DFT results

Compound & Case & Method & Remark & ΔE$_B$(O 1s, initial state) with respect to the pristine-film O average [eV] & Change in the atom's initial-state O 1s binding energy on introducing the defect [eV] \\
\hline
amorphous InGaZnO4 & O atom (bonded to 1 In, 1 Ga and 1 Zn; 2.95 Å from the defect) at an O vacancy (charge 0; the missing O was bonded to 3 In and 1 Ga; nearest metals In at 1.8 Å, In at 2.0 Å, In at 2.2 Å, Ga at 2.4 Å and Ga at 3.3 Å) & r2SCAN & not checked against measurements; a learned potential made the glass; with the core hole its sign may differ & -0.24 & 0.04 \\